Calculated properties

Crystal, Symmetry, Case, Theory, High-frequency dielectric constant used as input to AMSET
Cs4SnTe4, I-42m, "temperature: 300, carriers: electrons, doping: 19", r2SCAN, 4.1